First-principles data

At the ωB97M-V//ωB97X-D3(BJ) level, the reactant complex of the gas-phase abstraction Pt(CH3)2(cod) + O → Pt(CH2)(CH3)(cod) + OH (triplet; cod: 1,5-cyclooctadiene) (remark: not checked against measurements) shows a H(298 K) − ΣH(free reactants, 298 K) of -73.8 kJ/mol.

According to r2SCAN-D4//ωB97X-D3(BJ), the reactant-side complex (gas-phase protolysis, MoH3Cl + H2 → MoH4 + HCl) (triplet) (remark: not checked against measurements) has a H(298 K) − ΣH(free reactants, 298 K) of -46.6 kJ/mol.

At the ωB97M-V//ωB97X-D3(BJ) level, the product complex of the gas-phase ligand exchange PtH2(CH3)Cp + AlH3 → PtH3Cp + AlH2(CH3) (singlet) (remark: not checked against measurements) shows a H(298 K) − ΣH(free reactants, 298 K) of -120.7 kJ/mol.

At the PW6B95-D3(BJ)//ωB97X-D3(BJ) level, the reactant complex of the gas-phase ligand exchange Mo(CH2CHCH2)4 + Al(CH3)3 → Mo(CH2CHCH2)3(CH3) + Al(CH2CHCH2)(CH3)2 (singlet) (remark: not checked against measurements) shows a H(298 K) − ΣH(free reactants, 298 K) of -35.2 kJ/mol.

According to ωB97M-V//ωB97X-D3(BJ), an intermediate in the formation of SiH(NH2)3 and HCl from SiHCl(NH2)2 and NH3 by vapor-phase protonolysis (singlet, whose only reacting bonds are the old H-N and the new Si-N) (remark: not checked against measurements) has a H(298 K) − ΣH(free reactants, 298 K) of 16.0 kJ/mol.

According to r2SCAN-D4//ωB97X-D3(BJ), the prereactive complex in the gas-phase abstraction reaction of ZrF4 with GeH3 forming ZrF3 and GeH3F (doublet) (remark: not checked against measurements) has a H(298 K) − ΣH(free reactants, 298 K) of -14.8 kJ/mol.

According to PW6B95-D3(BJ)//ωB97X-D3(BJ), the product complex of the gas-phase abstraction Ir(Me-amd)(CO)2 + O → Ir(CH3NC(CH2)NCH3)(CO)2 + OH (triplet; Me-amd: N,N'-dimethylacetamidinate) (remark: not checked against measurements) has a H(298 K) − ΣH(free reactants, 298 K) of -133.3 kJ/mol.

According to PBE0-D3(BJ)//ωB97X-D3(BJ), an intermediate in the gas-phase ligand-exchange reaction SnCl2 + SiF4 → SnClF + SiClF3 (singlet, with both the old and the new bonds) (remark: not checked against measurements) has a H(298 K) − ΣH(free reactants, 298 K) of 51.5 kJ/mol.

At the PBE0-D3(BJ)//ωB97X-D3(BJ) level, the reactant complex of the gas-phase abstraction Rh(C2H4)2(acac) + O → Rh(CH3C(O)CHC(CH2)O)(C2H4)2 + OH (triplet; acac: acetylacetonate) (remark: not checked against measurements) shows a H(298 K) − ΣH(free reactants, 298 K) of -105.1 kJ/mol.

At the PW6B95-D3(BJ)//ωB97X-D3(BJ) level, the reactant-side complex (gas-phase protolysis, Ti(OH)3I + H2O → Ti(OH)4 + HI) (singlet) (remark: not checked against measurements) shows a H(298 K) − ΣH(free reactants, 298 K) of -36.7 kJ/mol.

According to r2SCAN-D4//ωB97X-D3(BJ), the product complex of the gas-phase abstraction Rh(Me-amd)(CO)2 + O → Rh(CH3NC(CH2)NCH3)(CO)2 + OH (triplet; Me-amd: N,N'-dimethylacetamidinate) (remark: not checked against measurements) has a H(298 K) − ΣH(free reactants, 298 K) of -168.9 kJ/mol.

At the r2SCAN-D4//ωB97X-D3(BJ) level, the product complex of the gas-phase abstraction Si(OCH3)4 + O → Si(OCH2)(OCH3)3 + OH (triplet) (remark: not checked against measurements) shows a H(298 K) − ΣH(free reactants, 298 K) of -68.8 kJ/mol.

According to ωB97M-V//ωB97X-D3(BJ), the reactant complex of the gas-phase abstraction Ru(CH3)Cp(CO)2 + O → Ru(CH2)Cp(CO)2 + OH (triplet) (remark: not checked against measurements) has a H(298 K) − ΣH(free reactants, 298 K) of -16.7 kJ/mol.

According to PW6B95-D3(BJ)//ωB97X-D3(BJ), the reactant complex of the gas-phase protolysis SnCl2 + CH3C(O)OH → Sn(CH3C(O)O)Cl + HCl (singlet) (remark: not checked against measurements) has a H(298 K) − ΣH(free reactants, 298 K) of -84.3 kJ/mol.

At the PBE0-D3(BJ)//ωB97X-D3(BJ) level, the reactant complex (RC) of the silylation MoF5(g) + SiH2Cl2(g) → Mo(SiHCl2)F4(g) + HF(g) (doublet) (remark: not checked against measurements) shows a H(298 K) − ΣH(free reactants, 298 K) of -27.8 kJ/mol.

At the PBE0-D3(BJ)//ωB97X-D3(BJ) level, the reactant complex of the gas-phase protolysis CoCl2 + (CH3)2NNH2 → Co(CH3N(CH3)NH)Cl + HCl (quartet) (remark: not checked against measurements) shows a H(298 K) − ΣH(free reactants, 298 K) of -133.3 kJ/mol.

According to ωB97M-V//ωB97X-D3(BJ), the reactant complex of the gas-phase protolysis Zr(OH)3Cl + H2O → Zr(OH)4 + HCl (singlet) (remark: not checked against measurements) has a H(298 K) − ΣH(free reactants, 298 K) of -53.8 kJ/mol.

At the ωB97M-V//ωB97X-D3(BJ) level, the reactant complex of the gas-phase protolysis Ti(CH3O)3F + CH3OH → Ti(CH3O)4 + HF (singlet) (remark: not checked against measurements) shows a H(298 K) − ΣH(free reactants, 298 K) of -40.7 kJ/mol.

At the ωB97M-V//ωB97X-D3(BJ) level, the RuF5·CH3CH(CH3)OH adduct preceding gas-phase protolysis to Ru(CH3CH(CH3)O)F4 and HF (quartet) (remark: not checked against measurements) shows a H(298 K) − ΣH(free reactants, 298 K) of -174.4 kJ/mol.

According to PW6B95-D3(BJ)//ωB97X-D3(BJ), an intermediate in the gas-phase ligand-exchange reaction Sc(CH3)Br2 + Al(CH3)3 → Sc(CH3)2Br + Al(CH3)2Br (singlet, with both the old and the new bonds) (remark: not checked against measurements) has a H(298 K) − ΣH(free reactants, 298 K) of -139.6 kJ/mol.

According to PBE0-D3(BJ)//ωB97X-D3(BJ), the complex of SiCl2(CH2CH3)2 with Zn(C2H5)Cl formed when SiCl3CH2CH3 and Zn(C2H5)2 exchange ligands in the gas phase (singlet) (remark: not checked against measurements) has a H(298 K) − ΣH(free reactants, 298 K) of -114.1 kJ/mol.

At the PBE0-D3(BJ)//ωB97X-D3(BJ) level, an intermediate in the gas-phase ligand-exchange reaction Zr(CH3)F3 + Al(CH3)3 → Zr(CH3)2F2 + Al(CH3)2F (singlet, with both the old and the new bonds, off the path) (remark: not checked against measurements) shows a H(298 K) − ΣH(free reactants, 298 K) of -76.5 kJ/mol.

At the r2SCAN-D4//ωB97X-D3(BJ) level, the reactant complex of the gas-phase protolysis Ga(CH3)3 + (CH3)3CNH2 → Ga((CH3)3CNH)(CH3)2 + CH4 (singlet) (remark: not checked against measurements) shows a H(298 K) − ΣH(free reactants, 298 K) of -83.5 kJ/mol.

At the ωB97M-V//ωB97X-D3(BJ) level, an intermediate in the gas-phase ligand-exchange reaction Rh(CH3)F5 + Al(CH3)3 → Rh(CH3)2F4 + Al(CH3)2F (quartet, whose only reacting bonds are the old Al-C and the new Al-F, off the path) (remark: not checked against measurements; a species has a lower, rearranged form; a species is a high-lying quartet, not what would really form) shows a H(298 K) − ΣH(free reactants, 298 K) of -502.3 kJ/mol.